Calculated properties

r2SCAN+rVV10 predicts that a free-standing (010) film of 6 cation layers cut from monoclinic (P21/c) Hf0.5Zr0.5O2 (Hf and Zr in alternate planes, with 2 H2O taken up on each face per 27 Å² cell) (remark: not checked against measurements) has an effective coordination number (ECoN) of cation layer 1, counted from the surface (average of the two surfaces) of 6.9, an effective coordination number (ECoN) of cation layer 2, counted from the surface (average of the two surfaces) of 6.7 and an effective coordination number (ECoN) of cation layer 3, counted from the surface (average of the two surfaces) of 6.8.

r2SCAN+rVV10 predicts that an isolated ZnO(0001) slab of 6 cation planes built from the P6_3mc wurtzite phase (2×2 slab model with a 36 Å² cross section, Cl⁻/H⁺ added to the positive/negative side, 2 per side) (remark: not checked against measurements) has a layer-resolved ECoN, cation layer 1 from the positive (P+) polar surface of 4.4, a layer-resolved ECoN, cation layer 2 from the positive (P+) polar surface of 4.0, a layer-resolved ECoN, cation layer 3 from the positive (P+) polar surface of 4.0, a layer-resolved ECoN, cation layer 4 from the positive (P+) polar surface of 4.0, a layer-resolved ECoN, cation layer 5 from the positive (P+) polar surface of 4.0 and a layer-resolved ECoN, cation layer 6 from the positive (P+) polar surface of 3.8.